When a Ti_Sc center (site 1 of 2) in Sc3SiS2 in C2/m (site fraction 1/15) is calculated with r2SCAN+SOC, the energy of substitution is 1.44 eV.